Computed values

compound; symmetry; case; functional; remark; quadrupole coupling eQVzz/h of ¹⁷O [MHz]; net spin on the atom (in its Voronoi cell) [electrons]
monoclinic HfO2; #14; niobium–oxygen defect pair (Nb_Hf–O_i), charge 0, spin 1/2, about C1 symmetry, nucleus: O with 2 O at 2.03 to 2.28 Å and 3 Hf at 2.11 to 2.35 Å, part of the defect and with the most spin; r2SCAN on HSE06 geometries; this charge is never the stable one; -8.02; 0.567